Computed values

crystal; system; functional; remark; ion-clamped dielectric constant in the a direction; ε^∞_bb; cc component of the high-frequency dielectric tensor ε∞
SrTiO₃ (perovskite); (111) film clamped to the lattice of SrMoO3, space group P1, pseudocubic axes a ≤ b ≤ c; LDA; "the same calculation in PBEsol on the r2SCAN+rVV10 structure missed its lab check; functionals give different space groups"; 6.18; 6.28; 6.23
anatase TiO₂ supercell of 16 formula units with 1 Ti replaced by Y and 1 H added interstitially; most stable configuration found, fully relaxed, Pm symmetry, ideal anatase axes, a ≤ b; PBEsol on r2SCAN+rVV10 geometries; this method missed its lab check; 6.38; 6.50; 5.95
rutile TiO2; (111) film strained 25% of the way to the lattice of RuO2, space group C2/m, the ideal rutile cell's axes a ≤ b; LDA; the same calculation in PBEsol on the r2SCAN+rVV10 structure missed its lab check; 7.48; 7.48; 8.85
rutile-phase TiO₂ containing 2 Al in place of Ti and 1 vacant O site per 16 formula units; lowest-energy configuration found, (101) film under +2% biaxial strain, space group P1, ideal rutile axes; PBEsol on r2SCAN+rVV10 geometries; "this method missed its lab check; the rutile cell can't hold a distortion that may lower it; for one orientation of the dopants"; 6.01; 6.05; 7.52
rutile-structured TiO₂ with Ti-site C substitution (1 in 8 f.u.); stress-free, space group Cm, the ideal rutile cell's axes a ≤ b; LDA; the same calculation in PBEsol on the r2SCAN+rVV10 structure missed its lab check; 6.03; 6.18; 7.48
rutile TiO2; (100) film at -1% biaxial strain, space group Pnnm, the ideal rutile cell's axes; PBEsol; "the same calculation in PBEsol on the r2SCAN+rVV10 structure missed its lab check; its symmetry isn't settled"; 7.36; 7.20; 8.82
anatase TiO₂ supercell of 8 formula units with 2 Ti replaced by Y and 2 Li added interstitially; stress-free P1̄ cell, most stable atomic arrangement found, axes from the ideal anatase unit cell (a ≤ b); PBEsol; "the same calculation in PBEsol on the r2SCAN+rVV10 structure missed its lab check; the anatase cell is partly reconstructed"; 5.81; 5.42; 5.22
8-formula-unit anatase TiO₂ cell containing 2 Al_Ti and 1 oxygen vacancy (V_O); lowest arrangement found, (001) film at +2% biaxial strain, space group P-1, the ideal anatase cell's axes a ≤ b; PBEsol; the same calculation in PBEsol on the r2SCAN+rVV10 structure missed its lab check; 5.33; 5.25; 5.33
rutile TiO2 with 4 Ge for Ti in 8 formula units; one quasi-random cell, stress-free, space group Cm, the ideal rutile cell's axes a ≤ b; LDA; the same calculation in PBEsol on the r2SCAN+rVV10 structure missed its lab check; 5.64; 5.64; 6.58
CaTiO₃ in the perovskite structure with 6 La and 6 Al substituting for Ca and Ti, respectively, per 8 f.u.; one quasi-random cell, stress-free, space group Amm2, pseudocubic axes a ≤ b ≤ c; PBEsol on r2SCAN+rVV10 geometries; this method missed its lab check; 5.03; 4.99; 4.99
Be-doped rock-salt MgO (8 Be replacing Mg in 16 formula units); lowest-energy config. found, stress = 0, SG P1, pseudocubic a ≤ b ≤ c; LDA; "the same calculation in PBEsol on the r2SCAN+rVV10 structure missed its lab check; the rock-salt cell is probably only metastable; the rock-salt cell is far from its ideal form"; 3.04; 3.01; 3.03
rutile-type TiO₂–SnO₂ superlattice with (100) interfaces; 3/3 cation-layer stacking, stress-free, P2 symmetry, ideal rutile axes; PBEsol on r2SCAN+rVV10 geometries; this method missed its lab check; 5.35; 5.65; 6.15
8-formula-unit anatase TiO₂ supercell with 1 Te substituted for Ti; stress-free, space group Cm, the ideal anatase cell's axes a ≤ b; PBEsol on r2SCAN+rVV10 geometries; this method missed its lab check; 7.22; 7.03; 6.47
rock-salt polymorph of BaO; stress-free, space group Fm-3m, pseudocubic axes a ≤ b ≤ c; r2SCAN+rVV10; "not checked against measurements; from finite fields, so perhaps 2-3% low"; 3.87; 3.87; 3.87
perovskite SrTiO₃ supercell of 8 formula units with 1 Ti replaced by W and 1 Sr removed; lowest arrangement found, stress-free, space group R3, pseudocubic axes a ≤ b ≤ c; LDA; the same calculation in PBEsol on the r2SCAN+rVV10 structure missed its lab check; 6.25; 6.25; 6.25
KNbO₃ (perovskite); (001)-oriented film under +1% biaxial strain, Amm2 phase, pseudocubic axes with a ≤ b; PBEsol on r2SCAN+rVV10 geometries; this method missed its lab check; 5.18; 5.18; 5.91